Simulation summary

mBEEF predicts that MgHfNiCu (space group F-43m) has a density of states within about 0.4 eV of the Fermi level of 0.639 states/eV per atom. GGA-PBEsol predicts that Ba2GaAl4Si3 (space group P-4m2) (remark: doubtful) has a density of states within about 0.4 eV of the Fermi level of 0.347 states/eV per atom. GGA-PBEsol gives a substitutional Zn impurity (site 3 of 4) in Mn (space group I-43m) (1 in 29) (remark: doubtful) a density of states within about 0.4 eV of the Fermi level of 1.270 states/eV per atom and a spin polarisation near the Fermi level of 5.82 %. HSE predicts that RhPtPdSn (space group Pmmm) has a density of states within about 0.4 eV of the Fermi level of 0.610 states/eV per atom. optB88-vdW predicts that Sn substituting for Al in ZrRuAl (space group P31m) (1 in 9) has a density of states within about 0.4 eV of the Fermi level of 0.674 states/eV per atom. GGA-PBEsol predicts that substitutional Co on the Ir site in rutile-type IrO$_{2}$ (6.25% Co) has a density of states within about 0.4 eV of the Fermi level of 0.481 states/eV per atom. GGA-PBEsol gives neutral interstitial N in ZrPS (space group C2/m) (30-atom cell) a density of states within about 0.4 eV of the Fermi level of 0.163 states/eV per atom. r²SCAN+rVV10 gives the neutral Zn vacancy in Sc$_{4}$Ni$_{5}$Zn (space group P4/mmm) (40-atom cell) a density of states within about 0.4 eV of the Fermi level of 0.618 states/eV per atom. r²SCAN predicts that Hf$_{4}$TaSSe$_{9}$ (space group P1) has a density of states within about 0.4 eV of the Fermi level of 0.251 states/eV per atom. OFR2 predicts that PtPdSi (space group Pm) has a density of states within about 0.4 eV of the Fermi level of 0.220 states/eV per atom. r²SCAN+SOC predicts that ZrWMo2S8 (space group P-6m2) (remark: doubtful: the cell's symmetry or starting geometry may have kept it from a lower structure) has a density of states within about 0.4 eV of the Fermi level of 0.138 states/eV per atom. HSE gives LaScGa2 (space group P4/mmm) a density of states within about 0.4 eV of the Fermi level of 0.452 states/eV per atom. rev-vdW-DF2 predicts that MgLa2Sn9 (space group P4/mmm) has a density of states within about 0.4 eV of the Fermi level of 0.523 states/eV per atom. r²SCAN+SOC gives ZrTaW$_{4}$ (space group P6$_{3}$mc) a density of states within about 0.4 eV of the Fermi level of 0.582 states/eV per atom and an energy of mixing from TaW2 and ZrW2 in the P63/mmc structure of -3.565 meV/atom. HSE gives a neutral Ga-on-Ag antisite defect in Ag$_{3}$GaBi$_{3}$S$_{8}$ (space group R-3m) (30-atom cell) a density of states within about 0.4 eV of the Fermi level of 0.021 states/eV per atom. HSE12s gives substitutional Nb on the Zr site in ZrTiZnGa (space group I-4m2) (1 in 8) a density of states within about 0.4 eV of the Fermi level of 0.583 states/eV per atom. HSE gives substitutional I on the S site (next to 1 Ca and 3 Mo) in CaMo$_{6}$S$_{8}$ (space group R-3) (12.5% I) a density of states within about 0.4 eV of the Fermi level of 0.340 states/eV per atom. r²SCAN+SOC gives the neutral N vacancy (next to 2 Hf and 4 Ti) in Hf$_{3}$ZrTi$_{2}$N$_{6}$ (space group P4/mmm) (48-atom cell) a density of states within about 0.4 eV of the Fermi level of 0.377 states/eV per atom. vdW-DF3-opt2 predicts that substitutional Cu on the Sc site in rock-salt ScS (space group Fm-3m) (1 in 16) has a density of states within about 0.4 eV of the Fermi level of 0.515 states/eV per atom. r²SCAN predicts that substitutional Ga on the Sn site (next to 2 Ag and 5 Au) in Au$_{7}$AgIn$_{6}$Sn$_{2}$ (space group Pmm2) (1 in 4) has a density of states within about 0.4 eV of the Fermi level of 0.311 states/eV per atom. rVV10 predicts that the neutral Se vacancy (site 1 of 3) in Mo$_{3}$VS$_{5}$Se$_{3}$ (space group Pm) (24-atom cell) has a density of states within about 0.4 eV of the Fermi level of 0.418 states/eV per atom. r²SCAN predicts that Ca$_{3}$Ir$_{2}$Si$_{4}$ (space group C2/m) has a density of states within about 0.4 eV of the Fermi level of 0.389 states/eV per atom. r²SCAN gives SrY$_{3}$Zn$_{4}$ (space group P4/mmm) a density of states within about 0.4 eV of the Fermi level of 0.702 states/eV per atom. GGA-PBEsol gives TiWMo2Co12 (space group P-6m2) a density of states within about 0.4 eV of the Fermi level of 0.941 states/eV per atom. HSE gives La substituting for Y in Y3Sc2Sb3 (space group P63/mcm) (5.56% La) a density of states within about 0.4 eV of the Fermi level of 0.616 states/eV per atom. GGA-PBEsol predicts that a neutral Cu vacancy (6-fold site) in LaCu5 (space group F-43m) (24-atom cell) has a density of states within about 0.4 eV of the Fermi level of 0.468 states/eV per atom. HSE predicts that La$_{3}$NiSn (space group P6$_{3}$/mmc) has a density of states within about 0.4 eV of the Fermi level of 0.802 states/eV per atom. DFT-LDA gives a neutral Pd vacancy (next to 4 Mg, 6 Pd and 4 Sc) in Mg2ScPd3 (space group P4/mmm) (24-atom cell) a density of states within about 0.4 eV of the Fermi level of 0.483 states/eV per atom. GGA-PBEsol predicts that substitutional Si on the Al site in Fe$_{2}$CoAl (space group Pmmm) (1 in 8) has a density of states within about 0.4 eV of the Fermi level of 0.779 states/eV per atom, a spin polarisation near the Fermi level of -5.24 %, a net spin moment of the cell of 35.9 μB and a largest spin moment on one atom of 2.503 μB. vdW-DF predicts that a neutral Pt-on-Ag antisite defect (next to 5 Ag and 7 Pt) in Pt$_{7}$Ag$_{5}$ (space group Pmm2) (36-atom cell) has a density of states within about 0.4 eV of the Fermi level of 0.805 states/eV per atom. GGA-PBEsol predicts that the neutral Pd vacancy in Y$_{2}$PdGa (space group Fm-3m) (32-atom cell) has a density of states within about 0.4 eV of the Fermi level of 0.706 states/eV per atom. r²SCAN predicts that rutile RuO$_{2}$ has a density of states within about 0.4 eV of the Fermi level of 0.602 states/eV per atom, a shear modulus (Hill average) of 105.8 GPa, a Young's modulus (Hill average) of 282.5 GPa, an elastic constant C11 of 325.3 GPa, an elastic constant C12 of 271.2 GPa and an elastic constant C13 of 208.9 GPa.